When Ta4RhSi in I422 is calculated with SOGGA11, the enthalpy of formation is -0.4 eV/atom.
We ran rVV10 on Ta2SnS4Se2 in P3m1 and found that its calculated band gap Eg is 0.0 eV.